{"formula": "Zn on In's site near the interface of amorphous Al2O3 on bixbyite In2O3(001)", "case": "3.9 Å into the bixbyite In2O3 from interface 1", "xc": "r2SCAN", "remark": "one site in one model; the same calculation in HSE06 missed its lab check", "thermodynamic charge transition level ε(+1/-1) above the valence-band maximum of bixbyite In₂O₃ [eV]": 0.13}